DFT results

When ZrPdCuAl in P63mc is calculated with r2SCAN meta-GGA, the absorptive part of the interband relative permittivity at 0.5 eV is 42, the absorptive part of the interband relative permittivity at 0.75 eV is 30, the absorptive part of the interband relative permittivity at 1 eV is 25, the absorptive part of the interband relative permittivity at 1.25 eV is 18, the absorptive part of the interband relative permittivity at 1.5 eV is 13 and the absorptive part of the interband relative permittivity at 2 eV is 15. We ran r2SCAN meta-GGA on V4Zn in I4/mmm and found that its average Bader volume of V is 13.1 Å3 and its average Bader volume of Zn is 16.2 Å3. We ran r2SCAN meta-GGA on PtAuZn2 in Cmmm and found that its unscreened Drude ħω_p is 7.20 eV, its lowest principal unscreened plasma frequency is 5.97 eV, its lowest plasmon energy is 15.18 eV, its −Re(ε)/Im(ε) at a wavelength of 633 nm is 0.89, its solar-weighted absorptance of an optically thick sample is 30 % and its T_vis of a 10 nm film is 37 %. We ran r2SCAN meta-GGA on K2HfP2O8 in P-3 and found that its energy separation between the two highest valence bands is 0.00 eV. When BaSb2Te4 in Fdd2 is calculated with r2SCAN+rVV10, the distance to the convex hull is 93 meV/atom, the E_coh is 3.15 eV per atom, the density is 5.81 g cm⁻³ and the formation enthalpy with spin-orbit coupling is -0.600 eV per atom. We ran r2SCAN+rVV10 on Sn2InBiTe5 in Cmc2_1 and found that its m*_DOS,h is 2.6 mₑ, its N_V (300 K) is 1e+20 per cm³ and its energy separation between the two highest valence bands is 0.00 eV. We ran r2SCAN meta-GGA on CuAg2Zn5 in I4/mmm and found that its average Bader volume of Cu is 13.6 Å3, its average Bader volume of Ag is 17.3 Å3 and its average Bader volume of Zn is 13.3 Å3. We ran r2SCAN meta-GGA on ZnAuBa3 in P2_1/m (remark: metallic, and in good metals electrons carry most of the heat) and found that its B/G ratio is 2.03, its speed of longitudinal sound waves is 2.18 km s⁻¹, its shear-wave speed c_s is 1.19 km s⁻¹, its average speed of sound is 1.33 km s⁻¹, its Debye characteristic temperature is 113 K and its amorphous limit of the lattice thermal conductivity is 0.21 W/(m K). We ran r2SCAN meta-GGA on Sr2ZnGa5 in Cmcm and found that its L* is 80, its CIELAB a* is -1, its colour coordinate b* is -1 and its chroma C* is 1. We ran r2SCAN meta-GGA on Cu3RuZr4 in P4/mmm and found that its reflectance at a wavelength of 450 nm is 43 %, its reflectance at a wavelength of 550 nm is 51 %, its reflectance at a wavelength of 633 nm is 59 % and its reflectance at a wavelength of 650 nm is 61 %. We ran r2SCAN+U+rVV10 on RbBiCrI6 in C2 and found that its distance to the convex hull is 53 meV/atom, its density is 4.64 g cm⁻³ and its formation enthalpy with spin-orbit coupling is -0.714 eV per atom. When Mo2WV in Fm-3m is calculated with r2SCAN meta-GGA, the bulk modulus K is 268 GPa.